Calculated properties

Na2NiRuAs2 [P21/m]
functional: r2SCAN meta-GGA
remark: the magnetic order is undecided
largest atomic moment: 0.26 μB
magnetisation: 0.00 T
size of the spin polarisation at Fermi level: 0.0 %
lead of parallel spins over the best other order: 0.0 meV per magnetic atom